crystal  symmetry  case  theory  remark  result
tantalum nitride (TaN)  P-62m, hexagonal  migration of the nickel interstitial  r2SCAN meta-GGA  -  nickel Bader net charge in the minimum-energy state -0.49 e; μ(Ni) in the lowest-energy state 0 μ_B; ΔV_rel (ground state) 13.1 Å³; shortest Ni-N distance in the lowest-energy state 1.90 Å; shortest Ni-Ta distance in the lowest-energy state 2.14 Å
HfN  Fm-3m  added Ni atom, having taken the site of one N, which it pushed off  r2SCAN meta-GGA  -  q_Bader(Ni) -1.42 e; atomic magnetic moment of nickel 0 μ_B; trace of the relaxation volume tensor 20.5 Å³; nearest Ni–N separation 1.80 Å; nearest Ni–Hf separation 2.33 Å
interstitially incorporated Ni in amorphous Ta2O5  -  for q = 0, averaged over cells with only the lowest-energy site of each counted  r2SCAN meta-GGA  a learned potential made the glass  net atomic charge of Ni from Bader analysis 0.42 e; total magnetization 0.0 μ_B
uncovered (111) face of nickel  -  surface Ni atom (bonded to 9 Ni, and to Ti of the adsorbate; level with the adsorbate-free surface's top heavy atom; one of 2 alike) beside the adsorbed product of the step Ti(NMe2)4 → Ti(NMe2)3* + NMe2*, areal coverage of 1.20 per square nanometer  r²SCAN on r²SCAN+rVV10 geometries  the product may have lower forms  ground-state partial charge on Ni from Bader analysis -0.09 e; q_Bader(Ni) with the core hole (hole charge included) 0.09 e; local spin magnetic moment on Ni in the ground state 0.67 μ_B; μ_spin(Ni) with the core hole -0.03 μ_B; spread of initial-state Ni 2p3/2 binding-energy shifts over like sites (maximum minus minimum) 0.22 eV
an extra Ni atom in borosilicate glass with four B to 15 Si  -  charge 0, mean over cells  r2SCAN meta-GGA  the glass is a bond-switching model  QTAIM charge of Ni at the start of migration 0.27 e; total magnetization at the starting point of the migration path 0.0 μ_B; closest-atom distance from Ni at the starting site for migration 1.85 Å; E_strain(IS) of the amorphous host, migration 0.95 eV
one extra Ni atom in phosphosilicate glass whose P:Si atomic ratio is 1:8  -  q = +1, mean over supercells  r2SCAN meta-GGA  the glass is a bond-switching model  QTAIM charge of Ni at the start of migration 0.78 e; total magnetization at the starting point of the migration path 1 μ_B; closest-atom distance from Ni at the starting site for migration 1.93 Å; E_strain(IS) of the amorphous host, migration 0.58 eV
niobium disilicide (NbSi2)  P6222, hexagonal  nickel diffusing by the vacancy mechanism, Si-site substitutional–vacancy pair, vacancy also on the Si site  r2SCAN meta-GGA  -  Bader charge on Ni at the saddle point -0.40 e; Ni magnetic moment at the saddle point 0 μ_B; relaxation volume ΔV_rel at the transition state 0.0 Å³; d_min(Ni-Si) at the TS 2.27 Å; d_min(Ni-Nb) at the TS 2.55 Å
nickel disilicide (NiSi2)  Fm-3m, cubic  C1 (fluorite) crystal structure  r2SCAN meta-GGA  -  QTAIM atomic charge of Ni surrounded by 8 Si -1.01 e
hafnium diboride (HfB2)  P6/mmm, hexagonal  substitutional nickel on the hafnium site  r2SCAN meta-GGA  -  q_Bader(Ni) 0.25 e; atomic magnetic moment of nickel 0 μ_B; trace of the relaxation volume tensor -1.3 Å³; nearest Ni–B separation 2.11 Å
hydroxylated m-HfO2(-111) with terminal and bridging OH coverages of 2.3 and 2.3 nm⁻²  -  Ni atom (in C3NiO3; bonded to 3 C, and to O of the surface) of the adsorbed product of the step Ni(CO)4 → Ni(CO)3* + CO, areal coverage of 0.76 per square nanometer  r²SCAN on r²SCAN+rVV10 geometries  the product may have lower forms  ground-state partial charge on Ni from Bader analysis 0.53 e; q_Bader(Ni) with the core hole (hole charge included) 0.65 e; adsorbate's uptake of Bader electrons in response to core ionisation (overstates the charge transfer) 0.19
an extra Ni atom in amorphous Zr2Al2O7  -  charge -1, mean over cells' lowest sites  r2SCAN meta-GGA  a learned potential made the glass; charge or spin leaves the guest in some cells  net atomic charge of Ni from Bader analysis 0.34 e; total magnetization 1 μ_B